Simulation summary

r²SCAN run on N at the Σ5 (310)[001] symmetric tilt grain boundary in bcc W, most stable site, one solute atom per 0.79 nm² finished: closest N-W separation at the solute atom = 1.98 angstrom, Bader charge on the N solute atom = -1.54 e, Voronoi volume V_V of solute N = 10.8 Å^3
r²SCAN+rVV10 run on PH3 adsorbed on Br-terminated Si(100)-(2×1) with one Br per dimer atom, not dissociated, surface concentration 0.85E14 cm-2 finished: adsorbate charge state from Bader charge analysis (net charge, electron gain negative) = 0.01 e, vacuum level shift upon adsorption = -0.03 eV
RPBE run on Ru at the symmetric Σ9 (114)[1-10] tilt GB in Rh (fcc), solute coverage of 0.82 nm⁻² (remark: the same calculation in r2SCAN missed its lab check) finished: segregation energy at the most stable site, relative to the most stable site in bulk Rh (negative = bound) = -0.04 eV
HSE06 on r²SCAN geometries run on GaN in P63mc, interstitial Li at the threading edge (a-type) dislocation, Burgers vector 1/3⟨11-20⟩, line along [0001], glide plane (1-100), core structure: 8 ring, one defect per 10.4 Å of line (remark: the same calculation in r2SCAN missed its lab check in Si; the clean core has a lower form, which was corrected for; the core shifts or is rebuilt, so it depends on the defects' spacing) finished: defect–dislocation binding energy at E_F = E_V + 0.65 eV, positive for attraction = 2.18 eV, defect–dislocation binding energy at E_F = E_V + 2.84 eV, positive for attraction = 3.47 eV
RPBE on r²SCAN geometries run on CoSi2 in Fm-3m, vacancy-assisted platinum migration, Pt substituting for Si together with an Si vacancy as the initial state, whose lowest-energy solute-vacancy complex places Pt on an Co site (remark: not checked against measurements; a structure wasn't relaxed in its final electronic state; an upper bound; activation energies built on it missed their lab check) finished: migration barrier in all three dimensions = 1.85 eV, highest saddle-point energy for solute jumps, relative to the most stable solute–vacancy pair = 1.74 eV
RPBE run on AsGaIn≡As• near Al2O3 on As-terminated In0.5Ga0.5As(001), 1.4 Å into the In0.5Ga0.5As from interface 2, the lower As-terminated (001) face of In0.5Ga0.5As against Al2O3, total charge 0, reaction: As-H → H in one of that atom's back bonds (remark: one path at one site in one model; the bonds that change differ from those named; not checked against measurements) finished: activation energy of the reverse reaction = 1.22 eV
r²SCAN on r²SCAN+rVV10 geometries run on OH-terminated α-cristobalite SiO2(101) bearing 4.9 single Si–OH groups per square nanometer, C atom (in C12H29O4Zr; bonded to H, O and 2 C; C-O 1.46 Å, C-C 1.51 Å) of reacted Zr(OiPr)4 (turned into C12H29O4Zr (with H from the slab, on O)), θ = 0.61 nm⁻² (remark: other products may be lower) finished: initial-state Bader charge of C (no core hole) = 0.46 e, final-state partial charge on C from Bader analysis, including the charge of the core hole = -0.58 e, adsorbate Bader electron gain in the core-hole state (overstates charge transfer) = 0.07
r²SCAN+rVV10//rev-vdW-DF2 run on AlI3 at Al-terminated TiAl(110) (γ phase) precovered by 17.5 F per nm², in-plane cell area 1.37 nm² (remark: the same calculation in rev-vdW-DF2 missed its lab check on clean surfaces; the surface itself rearranges; the layer rearranges into a higher form than its reference, and a lower one may exist; it may split as it lands; the layer has a lower arrangement that the search missed; the search may have missed a lower arrangement of the layer; may include a further rebuilding of the surface; the slab's lower magnetic state isn't used) finished: adsorption energy (negative values indicate binding) = -1.21 eV
rev-vdW-DF2 run on hydroxylated MgO(111) at a bridging-OH coverage of 13.1 per nm², band of the rock of CH3 bonded to N (mixed with the antisymmetric N-C stretch of CH3 bonded to N; the 3rd highest in wavenumber of 3 such; 6 modes per cell) at the reacting site after the step O-H* + Hf(NMe2)4 → O-Hf(NMe2)3* + HNMe2, in-plane cell area of 0.9 nm² (remark: such values missed their lab check in r2SCAN+rVV10; the product may have lower forms) finished: intensity-weighted harmonic frequency ΣI_iω_i/ΣI_i = 1046 cm⁻¹
B3LYP-D4/C-PCM run on the aqueous cleavage of the Zn-O bond of Zn(OH)(H2O)2-OSn(OH)3 (a cluster model of an oxide of In, Ga, Zn or Sn, such as IGZO or ITO) by H3PO4, 3 further explicit waters, etchant at 1 mol/L, a path on which the metal first binds the new group (remark: this method missed its lab check; the metal has fewer neighbors than in many solids, so may react far more easily than its film; the metal may hold too few waters; ωB97M-V's barriers on metals are below measured ones; forms with a further bridge, which can be much lower, were left out) finished: Gibbs energy change at 25 °C on going from the structure at the foot of the ωB97M-V barrier to the one at its top = 15.2 kJ/mol
r²SCAN+rVV10 run on clean Si0.25Ge0.75(001)-(2×1) surface, gain peak (mostly the Si-H stretch of SiH3 bonded to Si) in the infrared difference spectrum (after less before, reacting groups only, field normal to the surface, 20 cm-1 line width) of the step Si2H6(g) → Si2H5* + H* (at the two atoms of one dimer (bare Si and bare Si)), in-plane cell area of 2.5 nm² (remark: not checked against measurements; the product may have lower forms) finished: ΔI_IR gained per cell (equal-height single line) = 48 km/mol
r²SCAN+rVV10 run on one H2 molecule on free-standing monolayer 1H-WS2 with a vacancy of one W and three of its S neighbours (cut from the upper face), dissociated and chemisorbed (remark: the defect has reconstructed, with an atom moved to another site; one such state, which may not be the lowest) finished: total magnetization = 0.00 μB
binary-encounter-Bethe (BEB) theory on G0W0 levels//ωB97X-D3(BJ) run on gaseous Se(iPr), name: isopropylselenium (remark: not checked against measurements) finished: Maxwellian-averaged ionization rate coefficient at an electron temperature of 2 eV = 5.7e-16 m³/s, Maxwellian-averaged ionization rate coefficient at an electron temperature of 3 eV = 3.9e-15 m³/s, Maxwellian-averaged ionization rate coefficient at an electron temperature of 5 eV = 2.2e-14 m³/s, Maxwellian-averaged ionization rate coefficient at an electron temperature of 10 eV = 1e-13 m³/s
r²SCAN run on a-InGaO (In:Ga = 2:1), In atom (with a share of the trapped electrons; neighbours O at 2.17, 2.23, 2.23 and 2.28 Å; nearest metal In at 3.07 Å; 5.59 Å from the defect) at interstitial H (charge -1; as a hydroxyl; nearest metals In at 2.6 Å, In at 2.6 Å, Ga at 2.8 Å, Ga at 2.9 Å and In at 2.9 Å) (remark: not checked against measurements; a learned potential made the glass; it may ionize in a larger cell; metals trap two of the electrons, and in HSE06 such forms are almost never as stable as charge +1; includes a lasting rearrangement of the glass; without the cell's charged background, about 0.2 eV higher per unit of positive charge; with the core hole its sign may differ) finished: initial-state In 1s binding energy relative to the average for indium in the defect-free film = 0.20 eV, initial-state In 1s core-level shift (CLS) from the same atom's binding energy in the pristine structure = 0.63 eV
dielectric-dependent range-separated hybrid r²SCAN run on Re substituting for In in free-standing monolayer InSe finished: q at E_F = E_VBM + E_g/2 = 0.00 e, maximum stable charge state = 1 e, minimum stable defect charge q_min = -1 e
r²SCAN+rVV10 run on (2×1) Ge(100) with one hydrogen atom chemisorbed on each atom of the surface dimers, etch step (*Ge)2(*GeH)Ge(OH) + H2O(g) → (*Ge)(*GeH)Ge(OH)2 + *GeH (H2O breaking the Ge-Ge back bond), simulation cell of 1.28 nm² (remark: its k-points omit Γ, so the gap may be too wide) finished: vacuum-aligned HOMO level of the starting slab = -4.93 eV, slab LUMO energy vs. vacuum before the reaction step = -3.55 eV
ωB97M-V/SMD//B3LYP-D4 run on second transition state in the aqueous oxidation of the Ge-Si bond of Ge(OH)3-SiH3 (a cluster model of SiGe) by peracetic acid, 3 further explicit waters, etchant at 1 mol/L, multistep oxidation; at this point: Ge-O forms, O-O breaks and H transfer finished: Ge-Si WBO (bond to leaving group) = 0.13, net atomic charge of the germanium centre from intrinsic atomic orbitals = 0.97 e, IAO partial charge of the leaving silicon atom = 0.95 e, Wiberg bond order of the Ge–O bond being formed = 0.23
r²SCAN run on W2C in P-31m, interstitial Li finished: partial charge on lithium from Bader analysis = 0.76 e, Li site moment, m(Li) = 0 μB, relaxation volume ΔV_rel = 6.6 Å^3, minimum Li-C distance = 2.16 angstrom, minimum Li-W distance = 2.37 angstrom
HSE06 on r²SCAN geometries run on amorphous In-Ga-Zn-O (In:Ga:Zn = 4:1:1), O atom (bonded to 3 In; 2.96 Å from the defect) at an O vacancy holding one H (charge +1; as H on metal; the missing O was bonded to 2 In and 1 Ga; nearest metals Ga at 1.7 Å, In at 2.4 Å, In at 2.6 Å, In at 3.3 Å and In at 3.6 Å) (remark: such values missed their lab check; a learned potential made the glass) finished: ¹⁷O QCC (C_Q) = 5.25 MHz
ωB97M-V/SMD//B3LYP-D4 run on reaction of HCl with Ge(OH)(OGeOH) in water to give GeCl(OH) and Ge(OH)2, undissociated solutes at 1 mol L⁻¹ in pure water, no explicit solvent molecules (remark: checked against only a few measurements) finished: Δ_rG(25 °C) = -45.2 kJ/mol, electronic reaction energy ΔE = -43.6 kJ/mol
r²SCAN run on a-GaZnO (Ga:Zn = 2:1), Zn atom (bonded to 3 O; to 4 O without the defect; 3.69 Å from the defect) at an O vacancy holding one H (charge -1; as H on metal; the missing O was bonded to 2 Ga and 1 Zn; nearest metals Zn at 1.8 Å, Ga at 1.8 Å, Ga at 2.4 Å, Ga at 3.0 Å and Ga at 3.2 Å) (remark: not checked against measurements; a learned potential made the glass; it may ionize in a larger cell; metals trap two of the electrons; without the cell's charged background, about 0.2 eV higher per unit of positive charge; with the core hole its sign may differ) finished: initial-state Zn 1s binding energy relative to the average for zinc in the defect-free film = 0.40 eV, initial-state Zn 1s core-level shift (CLS) from the same atom's binding energy in the pristine structure = 0.08 eV
RPBE//rev-vdW-DF2 run on bond scission step C2H2* → CHC* + H* on the Al/Rh-terminated (110) facet of RhAl decorated with Al adatoms at 15.8 nm⁻², in-plane cell area 1.01 nm² (remark: the surface itself rearranges) finished: activation energy (E_a) relative to the adsorbed reactant state = 1.60 eV, transition-state energy relative to the gas-phase reactant = 0.50 eV, transition-state destabilization relative to the clean surface, both energies referenced to the gas (positive = less stable) = 0.68 eV
r²SCAN ΔSCF on HSE06 geometries run on SiO2 on (1-100)-oriented SiC (4H polytype), O atom (bonded to 3 Si at 1.75 to 1.80 Å; 4.4 Å from the defect's centre; 2.8 Å into the amorphous SiO2 from the interface) at an O vacancy (charge +2; 5.4 Å into the amorphous SiO2 from the interface) in a stack (remark: atoms' shifts narrowly missed their lab check; one small model of the interface) finished: E_B(O 1s, with defect) − E_B(O 1s, same atom without defect) = 3.20 eV
GGA-PBEsol run on supported Mg_6 cluster on bare β-phase Mo2N(001), minimum-energy configuration found, non-reacted with the surface (remark: the same calculation in r2SCAN+rVV10 missed its lab check; a larger cell may hold a lower, longer shape) finished: E_b/n relative to isolated adatoms (positive = attractive) = 0.32 eV, reaction energy for cluster(N) → cluster(N−1) + isolated adatom, all adsorbed = 0.38 eV, energy per atom relative to the bulk metal = -0.45 eV, average binding energy per atom of the supported cluster, free-atom reference (positive = bound) = 2.17 eV, energy to split into supported clusters of 4 and 2 atoms = 0.51 eV, energy to split into supported clusters of 3 and 3 atoms = 0.64 eV
r²SCAN run on Al3Ti in I4/mmm, free-standing 0.75 nm diameter [001] nanowire, D022 structure, 24 atoms per repeat, as Al18Ti6, 300 K, current along the wire (remark: not checked against measurements; partly reconstructed from the ideal cut; magnetic here, unlike the bulk, perhaps spuriously; gapped, so only thermal carriers conduct and the value is very unsure) finished: conductance in the ballistic limit = 0.162 G₀, Sharvin conductance per unit cross section G_Sh/A = 0.0287 ×10¹⁵ S/m², bulk-normalized ballistic conductance per area = 0.0573, σ/σ_bulk (same constant τ) = 0.0140
r²SCAN+rVV10 on r²SCAN geometries run on unterminated amorphous InGaZnO4, recoil ejection of O from the surface, O bonded to 2 Ga atoms of the slab and 0.38 Å lower than the highest atom, initial velocity along the outward normal, 1.16 nm² supercell, T = 0 K (remark: not checked against measurements; a learned potential made the glass) finished: unrelaxed binding energy of O (cost of removal as a neutral atom, all atoms fixed) = 6.28 eV
DD-PBE0 on HSE06 geometries run on HfZrO4 in Pc, tungsten-yttrium pair (WHf–YHf), polar orthorhombic phase, Hf and Zr in alternate (001) planes, charge 0, spin 1/2, about C1 symmetry, nucleus: O with 1 W at 2.07 Å, 2 Zr at 2.17 to 2.33 Å and 1 Hf at 2.29 Å, 2.07 Å from the atom with the most spin finished: Fermi contact hyperfine coupling a_iso of ¹⁷O = 0.73 MHz, anisotropic ¹⁷O hyperfine coupling constant b (A∥ = a + 2b) = -4.92 MHz, ¹⁷O NQCC = -2.12 MHz, Voronoi spin population of the atom = 0.040 electrons
HSE run on monoclinic ZrO2 in P21/c, Mg on Zr's site, net spin 0 μB at charge 0 and 1 μB at charge -1 (remark: one charge is never the lowest (negative U); one vibration describes it poorly; such values missed their lab check) finished: effective phonon frequency ħΩ for charge state 0 in the 0/-1 configuration coordinate diagram = 92 meV, effective phonon frequency ħΩ for charge state -1 in the 0/-1 configuration coordinate diagram = 36 meV
PBE0-D3(BJ)//ωB97X-D3(BJ) run on reaction intermediate of WOCl4 + Ga(CH3)3 → WO(CH3)Cl3 + Ga(CH3)2Cl (ligand exchange, gas phase), singlet spin state, old bonds retained alongside the new (remark: not checked against measurements) finished: ΔH_298 with respect to the isolated reactants = -15.0 kJ/mol
LAK on r²SCAN geometries run on amorphous In-Ga-Zn-O (In:Ga:Zn = 10:1:1), O atom (bonded to 3 In and 1 Zn; 3.27 Å from the defect) at an O vacancy holding two H (charge +2; as one H on metal and a hydroxyl; the missing O was bonded to 2 Ga and 1 Zn; nearest metals Ga at 1.8 Å, Zn at 1.9 Å, Ga at 2.8 Å, Ga at 3.2 Å and In at 3.5 Å) (remark: such values missed their lab check; a learned potential made the glass) finished: ¹⁷O QCC (C_Q) = 1.65 MHz
ωB97M-V//ωB97X-D3(BJ) run on gaseous LaEt2(OH), name: diethyl(hydroxo)lanthanum (remark: not checked against measurements) finished: ionisation energy (vertical) = 7.59 eV, IP_ad (cation rearranges during geometry optimization) = 6.57 eV, adiabatic EA = 0.21 eV, vertical detachment energy of the anion = 0.44 eV
r²SCAN+rVV10//rev-vdW-DF2 run on reaction Ti(NH3)CpCl* → Ti(HCl)(NH2)(Cp)* on N/Ti-terminated TiN(100) (remark: the same calculation in rev-vdW-DF2 missed its lab check; the path's real top is probably higher; probably too high; only an estimate, as no saddle converged; the top lies below the separated reactants or products) finished: activation energy (E_a) relative to the adsorbed reactant state = 2.03 eV